According to r2SCAN, AlAs in F-43m, cubic (shear plane (001), shear direction [110], remaining stresses zero) has a strain energy at 21% shear strain of 174.3 meV per atom, a strain energy at 24.5% shear strain of 232.1 meV per atom, a strain energy at 28% shear strain of 294.7 meV per atom, a strain energy at 31.5% shear strain of 359.9 meV per atom, a strain energy at 35% shear strain of 425.8 meV per atom and a strain energy at 38.5% shear strain of 486.4 meV per atom.
According to r2SCAN, an ordered alloy with Pd substituting for 1 of 16 Ru atoms in Ru in P63/mmc, hexagonal (P-6m2 Ru15Pd cell, zero net charge, [0001] tensile loading, transverse and shear stresses relaxed) (remark: run without spin, though a magnetic state lies lower at the highest stress) has an elastic strain energy per atom under a tensile strain of 1% of 2.3 meV per atom, an elastic strain energy per atom under a tensile strain of 2.5% of 13.9 meV per atom, an elastic strain energy per atom under a tensile strain of 5% of 52.9 meV per atom, an elastic strain energy per atom under a tensile strain of 7.5% of 111.9 meV per atom, an elastic strain energy per atom under a tensile strain of 8.8% of 146.5 meV per atom and an elastic strain energy per atom under a tensile strain of 10% of 182.7 meV per atom.
At the r2SCAN level, InAs in F-43m, cubic (under uniaxial compression along [100], all other stress components relaxed) shows a stored elastic energy at 12% strain in compression of 55.5 meV per atom, a stored elastic energy at 14% strain in compression of 73.3 meV per atom, a stored elastic energy at 16% strain in compression of 92.7 meV per atom, a stored elastic energy at 18% strain in compression of 113.8 meV per atom, a stored elastic energy at 20% strain in compression of 136.3 meV per atom and a stored elastic energy at 22% strain in compression of 159.9 meV per atom.
At the r2SCAN level, RuO2 in P42/mnm, tetragonal (rutile-type, [110] uniaxial tension, all other stress components relaxed) (remark: run without spin, though a magnetic state lies lower at the highest stress; past the peak, where the crystal may have given way; past the first instability in r2SCAN) shows an elastic strain energy per atom under a tensile strain of 9.7% of 106.0 meV per atom.